First-principles data

formula & space group & system & functional & E$_{vac}$ − E$_{CBM}$ [eV] \\
\hline
dicopper tin trisulfide (Cu$_2$SnS$_3$) & Cmc2$_1$ & (100)-oriented surface, film thickness 5.7 Å & HSE06 & 4.22 \\